Computed values

Q: What does DFT (PBEsol) give for SrCaHf2O6 in P4/mmm (on the lattice of SrCaPb2O6)?
A: The mean distance to the nearest neighbour is 2.276 Å and the mean distance from the Hf site to its 6 nearest neighbours is 2.107 Å.

Task: estimate the DFT (PBEsol) result for CuBa2S3 in P-6 (in the unit cell of Ba2CuSe3).
Answer: mean distance to the nearest neighbour 2.548 Å and mean distance from the S site to its first shell of neighbours 2.237 Å

Q: What does DFT (PBE) give for a 2D sheet of ordered In0.5Ga0.5Se (uniaxial strain of +1.6% parallel to the shortest primitive vector)?
A: The mean distance to the nearest neighbour is 2.590 Å, the height between the outermost atoms is 5.103 Å, the shortest distance from Se to its first shell of neighbours is 2.537 Å, the longest distance from Se to its first shell of neighbours is 2.650 Å and the transverse strain in the plane is -0.415 %.

Task: estimate the rev-vdW-DF2 result for SnGeS2 in Pmn21 (+4.5% shear strain between [001] and [010]).
Answer: mean distance to the nearest neighbour 2.553 Å, shortest distance from Sn to its first shell of neighbours 2.652 Å and longest distance from Sn to its first shell of neighbours 2.672 Å

Task: estimate the DFT (PBE) result for MgSrSeTe in R3m (in the unit cell of BaMgSeTe).
Answer: mean distance to the nearest neighbour 3.071 Å and mean distance from the Sr site to its 6 nearest neighbours 3.303 Å

Q: What does rev-vdW-DF2 give for GeWSe4 in P2/m (on the lattice of SnWSe4)?
A: The mean distance to the nearest neighbour is 2.569 Å and the mean distance from the Ge site to its 6 nearest neighbours is 2.725 Å.

Q: What does PBE+D3(BJ) give for ordered GaSe0.75S0.25 in P3m1?
A: The mean distance to the nearest neighbour is 2.436 Å, the lattice constant a is 3.727 Å, the lattice constant c is 15.71 Å and the mean distance from the Ga site to its 4 nearest neighbours is 2.444 Å.

Q: What does DFT (PBE) give for AgLaOS in P3m1 (ε_biax = +1.6% in the (0001) plane, all other strains zero)?
A: The mean distance to the nearest neighbour is 2.462 Å, the shortest distance from O to its first shell of neighbours is 2.462 Å and the longest distance from O to its first shell of neighbours is 2.462 Å.